C10H9N3OS in P-1, no. 2 by r2SCAN+rVV10 → elastic constant (C44) 4.2 GPa, elastic constant (C55) 7.8 GPa, elastic constant (C66) 4.7 GPa, elastic constant (C14) -0.3 GPa, elastic constant (C15) -2.1 GPa, elastic constant (C16) 4.0 GPa
Sc2IrPtAl4 in Amm2 by DFT-r2SCAN → elastic constant (C44) 47.6 GPa, elastic constant (C55) 66.7 GPa, elastic constant (C66) 96.8 GPa
GeSi15 in P1 by DFT-r2SCAN → elastic constant (C45) 4.1 GPa, elastic constant (C46) 5.2 GPa, elastic constant (C56) -5.0 GPa
NdRh3Si2 (neodymium rhodium silicide) in P6/mmm, no. 191 by DFT-r2SCAN → elastic constant (C11) 319 GPa, elastic constant (C12) 87.0 GPa, elastic constant (C13) 124 GPa, elastic constant (C33) 370 GPa, elastic constant (C44) 95.7 GPa